First-principles data

Compound, Symmetry, Functional, Remark, ΔHf [eV/atom]
HfZrS2Se2, P1, r2SCAN+rVV10, -, -1.7
Ca2NiO3F, P4/nmm, DFT (PBEsol), -, -2.4
magnesium hafnate, P4mm, SevenNet-l3i5+D3(BJ) (machine-learned potential), -, -2.9
Gd3S2F4, I4/mmm, SevenNet-0 (machine-learned potential), -, -3.2
MnNiSi, P63/mmc, HSE06 hybrid DFT, doubtful: it includes the strain energy of another functional's geometry, -0.3
SnGeSi4, P-3m1, DFT (PBEsol), -, 0.1
ZnPb4S4Se, P1, r2SCAN meta-GGA, -, -0.7
WTa5Al2, P-4m2, HSE06 hybrid DFT, -, -0.1
Hg3Cd2S5, R-3m, DFT (PBEsol), -, -0.2
C9H6FNO3Se, P-1, rVV10, -, -0.2
Co5Cu, P-6m2, r2SCAN meta-GGA, -, 0.0
UB2C, Pmma, DFT (PBEsol), -, -0.4
Fe2PtCu8, C2/m, DFT (PBEsol), -, 0.0
MoCo7, P-6m2, r2SCAN meta-GGA, doubtful, 0.1
Zn2Si2P3Bi, C2, HSE06 hybrid DFT, -, -0.2
EuCu2Ga2, P4/nmm, MACE-MPA-0 (machine-learned potential), -, -0.4
PbGe2Si5, Pmm2, r2SCAN meta-GGA, -, 0.2
Co3RhNi2, P3m1, r2SCAN meta-GGA, doubtful: it includes the strain energy of another functional's geometry, 0.0
ZrTaCr2C4, R-3m, r2SCAN meta-GGA, doubtful, -0.4
Ag5Pd3, Amm2, PET-OMat-S (machine-learned potential), -, -0.1
C3H6WN2O6, P21/m, HSE06 hybrid DFT, doubtful: it includes the strain energy of another functional's geometry, -0.5
Eu2Y4FeCu, Pmc21, PBE+U, -, 0.1
AgCdAsS4, I-4, r2SCAN meta-GGA, -, -0.3
Rh4CoSi2, R-3m, DFT (PBEsol), -, -0.5
Hf3C2N, P-3m1, PBEsol+D3(BJ)-ATM, -, -1.4
Sc4RuNi2Zn, R-3m, r2SCAN+rVV10, -, -0.5
La5Y3Sb8, R-3m, DFT-LDA, doubtful: it includes the strain energy of another functional's geometry, -1.2
CoCu, Pm-3m, optB86b-vdW, -, 0.3
Sc6Al2O, Fm-3m, DFT (PBEsol), -, -1.0
LiVRuSi, F-43m, PET-OMat-S (machine-learned potential), -, -0.5
Zr3Ti3Ir2, R32, OFR2, doubtful: it includes the strain energy of another functional's geometry, -0.5
In3AlAs3P, P3m1, PET-OMAD-S (machine-learned potential), -, -0.2